The (11-20) face of LaPdP [P63/mmc, hexagonal] (8.5 Å film) was studied in r²SCAN, where its ionization energy equals 3.26 eV.